First-principles data

crystal & space group & functional & compression modulus [GPa] \\
\hline
HoBiTe₃ & R3m & r2SCAN+rVV10 & 30 \\
KNaO & P4/nmm & r2SCAN meta-GGA & 43 \\
V₂SiO₅ & I4₁/amd & r2SCAN meta-GGA & 201 \\
BaSrLaBiO₆ & P1̄ & r2SCAN meta-GGA & 116 \\